First-principles data

Within r²SCAN+rVV10, C54-TiSi2(001), restructured from the clean surface, after adsorbing 7.7 F per nm² (in-plane supercell area: 1.57 nm2) (remark: a rebuilt layer, which a real surface needn't reach) is found to have a N_broken (back bonds, per cell) of 35.

Within r²SCAN+rVV10, I-adsorbed Nb(110) (θ = 3.3 I/nm², initially adsorbate-free surface) (in-plane supercell area: 0.92 nm2) is found to have a N_broken (back bonds, per cell) of 0.

F-adsorbed Cu(100) (θ = 1.0 F/nm², initially adsorbate-free surface) (in-plane supercell area: 1.01 nm2) was studied in r²SCAN+rVV10, where its N_broken (back bonds, per cell) equals 0.

S-adsorbed Al(100) (θ = 18.9 S/nm², initially adsorbate-free surface) (in-plane supercell area: 1.27 nm2) was studied in r²SCAN+rVV10 (remark: a rebuilt layer, which a real surface needn't reach), where its N_broken (back bonds, per cell) equals 86.

the tetragonal SrTiO3(001) surface with TiO2 termination, bare to begin with, plus 0.8 adsorbed HF per nm² (in-plane supercell area: 1.21 nm2) was studied in r²SCAN+rVV10, where its N_broken (back bonds, per cell) equals 0.

Within r²SCAN+rVV10, GaN(10-10) carrying 4.1 × 10¹⁴ HCl cm⁻² on a termination of one OH per top Ga and one H per top N (in-plane supercell area: 0.99 nm2) (remark: a rebuilt layer, which a real surface needn't reach) is found to have a N_broken (back bonds, per cell) of 3.